crystal, symmetry, functional, result
La2Mg5Ag5, Pmmm, r2SCAN meta-GGA, (ρλ)_max (worst transport axis) 19.9 ×10⁻¹⁶ Ω m²
TiMoCu, P4/nmm, r2SCAN meta-GGA, B_0 184 GPa
C14H20BN, P21/m, r2SCAN+rVV10 shifted to the HSE06 gap, index of refraction along b at a wavelength of 589 nm 1.64; real part of the refractive index at 589 nm with the electric field 47° off the a axis 1.79; refractive index at 589 nm at 33° to the c axis 1.87
LaPdAuSn2, P21/m, r2SCAN meta-GGA, mean La Bader volume 24.0 Å3; mean Pd Bader volume 21.8 Å3; mean Au Bader volume 27.4 Å3; mean Sn Bader volume 22.7 Å3
Rb2WBr2F4, I4/mmm, r2SCAN+U+rVV10, antiferromagnetic ordering temperature 3.5 K; mean-field transition temperature T_MF 5.1 K; Weiss temperature -7.6 K; bandwidth of the spin-wave dispersion 1.7 meV; maximum magnon velocity 0.86 km s⁻¹; lowest spin-wave speed c_min 0.42 km s⁻¹
MoMnRh6, P4/mmm, r2SCAN meta-GGA, density of electronic states at ε_F 0.66 per eV per atom
Sr3Mg4Pd4, Immm, r2SCAN meta-GGA, shear modulus 22.9 GPa; Young's modulus 59.9 GPa; Poisson ratio (ν) 0.31; crystal density 5.04 g/cc; hydrostatic bulk modulus 51.3 GPa; universal anisotropy index A^U 0.41
Y4Ru2Ag, R-3m, r2SCAN meta-GGA, absorption cross section per unit volume of a small sphere in water from 400 to 700 nm 18 μm²/μm³; absorption cross section per unit volume of a small sphere in water from 700 to 1350 nm 5.2 μm²/μm³
La8CoAu2, C2/m, r2SCAN meta-GGA, per-atom electron population of the occupied La(5d) states 2.2; occupied La 5d band centre relative to E_F -1.20 eV; per-atom electron population of the occupied La(4f) states 0.1; occupied La 4f band centre relative to E_F -1.14 eV; per-atom electron population of the occupied Co(3d) states 7.9; occupied Co 3d band centre relative to E_F -1.70 eV
BaTmCo4O7, P1, r2SCAN+U shifted to the HSE06 gap, real part of the refractive index at 589 nm with the electric field 50° off the a axis 2.25; refractive index at 589 nm at 24° to the c axis 2.28; refractive index at 589 nm in a direction 21° from the b axis 2.41
MgAu2Zn, I-4m2, r2SCAN meta-GGA, Au 5d projected DOS at the Fermi level (states/eV per Au atom) 0.037; Zn 3d projected DOS at the Fermi level (states/eV per Zn atom) 0.004
Zr8Al, I4/mmm, r2SCAN meta-GGA, intraband plasma frequency 3.02 eV; rms band velocity at the Fermi level 2.93 ×10⁵ m/s; figure of merit ρ_0λ 16.8 ×10⁻¹⁶ Ω m²; minimum plasma frequency 2.94 eV; maximum Drude plasma frequency 3.07 eV; resistivity–mean free path product along the best axis 16.8 ×10⁻¹⁶ Ω m²
Ca3PdGa3Sn2, P-62m, r2SCAN meta-GGA, interband imaginary permittivity ε″ at 0.5 eV 16; interband imaginary permittivity ε″ at 0.75 eV 17; interband imaginary permittivity ε″ at 1 eV 31; interband imaginary permittivity ε″ at 1.25 eV 45; interband imaginary permittivity ε″ at 1.5 eV 31; interband imaginary permittivity ε″ at 2 eV 25
KTb(SeO4)2, P-3, r2SCAN meta-GGA, per-atom electron population of the occupied O(2p) states 4.9; occupied O 2p band centre relative to the VBM -1.93 eV
K2Hg2TeO6, C2/m, r2SCAN + SOC, spin splitting of the valence band 0.00 meV; spin-splitting coefficient α_VB 0.00 eV Å; spin-orbit-induced spin splitting in the conduction band 0.00 meV; spin-splitting parameter α of the conduction band 0.00 eV Å
Ca2Rh4GeAs3, P-4m2, r2SCAN meta-GGA, absorption cross section per unit volume of a small sphere in water from 400 to 700 nm 26 μm²/μm³; absorption cross section per unit volume of a small sphere in water from 700 to 1350 nm 5.8 μm²/μm³